DFT results

HSE gives O-deficient site (V_O) with added H close to the a-SiO2/a-InGaZnO4 interface (1.5 Å into the amorphous SiO2 from interface 2) (remark: one site in one model; one charge is only metastable; the passivant doesn't stay bonded at the defect; includes a wider rearrangement of the stack; an unsure charge correction; this method missed its lab check) a transition level above valence band of amorphous InGaZnO4 (+3/+1) of 3.56 eV.

TASK gives O-deficient site (V_O) with added N close to the a-Al2O3/a-InGaZnO4 interface (1.5 Å into the amorphous InGaZnO4 from interface 1) (remark: one site in one model; the glass itself may hold the carrier; the defect moves or rebonds away from this site; the same calculation in HSE06 missed its lab check) a transition level above valence band of amorphous InGaZnO4 (+4/+1) of 0.95 eV.